Computed values

Within r2SCAN+U+rVV10, ordered Rb₁.₅Na₀.₅MnBr₄ (No. 164) is found to have a calculated band gap of 4.10 eV.
Ga3AlSb4 (P-43m) was studied in GW (G₀W₀@r2SCAN), where its calculated band gap equals 1.12 eV.
Within r²SCAN, IrRh₉Ti₂ (No. 123) is found to have a calculated band gap of 0.00 eV.
Within HSE, ordered BaTe₀.₅Se₀.₅ (No. 123) is found to have a calculated band gap of 2.47 eV.
Within HSE, Ag4MnSe4 (I-42m) is found to have a calculated band gap of 0.00 eV.
Within r²SCAN, YSeS (No. 71) is found to have a calculated band gap of 0.71 eV.
Within r²SCAN, Ga₃TlK₂F₁₂ (No. 166) is found to have a calculated band gap of 5.02 eV.
beryllium hypophosphite (No. 92) was studied in HSE, where its calculated band gap equals 7.52 eV.
Within HSE, Al₇Ca₆O₁₆F (No. 122) is found to have a calculated band gap of 5.45 eV.
Within HSE, CrSn2V3(PO4)6 (P1) is found to have a calculated band gap of 1.49 eV.
CaSO3 (Ama2) was studied in r²SCAN, where its calculated band gap equals 5.21 eV.
Within HSE, Cr₂La₂RaO₇ (No. 139) is found to have a calculated band gap of 3.89 eV.